A C atom (in C3H9O3Si; bonded to 3 H and O) of the adsorbed product of the step O-SiMe3* + O3 → O-SiMe2(OOOMe)* (earlier: SiMe3(NMe2) binds at O-H and loses NMe2 as HNMe2) on SiO2(101) (α-cristobalite, single SiOH: 4.9 nm⁻²) (coverage 0.61 per nm²) was studied in r2SCAN on r2SCAN+rVV10 geometries (remark: the product may have lower forms), where its C Bader charge (ground state) equals 0.42 e, its Bader charge of C with the core hole (hole charge included) equals -0.61 e and its screening electrons gained by the adsorbate with the core hole (Bader count, which overstates charge transfer) equals 0.06.